Simulation summary

ScRuGa<sub>2</sub> in Fm-3m | r2SCAN | absorption of a small sphere in water (400 to 700 nm) 16 μm²/μm³ | absorption of a small sphere in water (700 to 1350 nm) 8.4 μm²/μm³
CdUO2(TeO3)2 in C2/m | r2SCAN+rVV10 | effective density of valence states at 300 K 6.2e+19 per cm³ | distance to the next valence band 0.67 eV
Ir<sub>3</sub>AuBi<sub>8</sub> in R-3 | r2SCAN+rVV10 | elastic constant (C15) 1.0 GPa
BaRh<sub>5</sub>As<sub>3</sub> in Cmcm | r2SCAN | mean Bader basin volume (Ba) 24.7 Å³ | mean Bader basin volume (Rh) 17.1 Å³ | mean Bader basin volume (As) 16.7 Å³